First-principles data

Q: What does PBE give for the (110) surface plane of TiNbRu2 (space group P4/mmm, No. 123) (8.6 Å thick film)?
A: The density of states N(E) averaged over approximately E_F ± 0.2 eV is 0.765 states/eV per atom.

Q: What does r2SCAN+D3(BJ)-ATM give for neutral antisite arsenic on the gallium sublattice (As_Ga) (next to 1 As and 3 Sb) in Ga3Al3AsSb5 (space group P1, No. 1) (24-atom supercell, referenced to the pure elements) (remark: doubtful)?
A: The E_form is 1.68 eV.

Q: What does LDA give for W substituting for Ta in Ta2O5 (space group Pbam) (1 in 8) (remark: doubtful: it includes the strain energy of another functional's geometry)?
A: The ΔE_sub is 3.38 eV.

Task: estimate the PBEsol result for TiWCS (space group P-6m2, No. 187).
Answer: density of states N(E) averaged over approximately E_F ± 0.4 eV 0.436 states/eV per atom

Q: What does HSE06@PBE give for the (11-20) surface plane of GaAl2As3 (space group P3m1, No. 156) (4.0 Å thick film)?
A: The theoretical min. direct gap is 2.602 eV.

Task: estimate the MACE-MPA-0 (machine-learned potential) result for neutral antisite carbon on the germanium sublattice (C_Ge) in Si3C2Ge (space group C2, No. 5) (36-atom supercell, referenced to the pure elements).
Answer: E_form -1.47 eV

Q: What does r2SCAN give for a 2D slab of H4SnN2F2 (space group C2/m, No. 12) (2-layer)?
A: The electron affinity χ is 2.15 eV.

Q: What does PBEsol give for orthorhombic TaNi3 (remark: doubtful: it includes the strain energy of another functional's geometry)?
A: The formation energy per atom is -0.37 eV atom⁻¹.